Calculations on a freestanding sheet of PbFI (-1% uniaxial strain in its plane, at right angles to a shortest lattice vector) with DFT-LDA yield a lowest optical-branch frequency at the BZ center (negative for an imaginary mode) of 42.28 cm-1.
With mBJ, we obtain for BaSr2Ti3O9 (P-3m1) (+2.4% biaxial strain in the (0001) plane, other dimensions held) an average electron effective mass of 0.86 m0.
Calculations on C10H16N2O3Se4 (C2/c) (on the lattice of C10H16N2O3S4) with rVV10 yield a calculated lowest direct bandgap of 2.286 eV.
With DFT-LDA, we obtain for Ag₅Pd₃Al (#44) (+2.4% biaxial strain in the (010) plane) a mean density of states in a window of roughly ±0.2 eV centred on E_F of 0.311 states/eV per atom.